TASK predicts that a neutral scandium vacancy defect in a sheet of ScInS3 (20-atom cell) (remark: doubtful: the cell, or its vacuum, may be too small for this result) has a maximum spin magnetic moment on a single atom of 0.334 μB.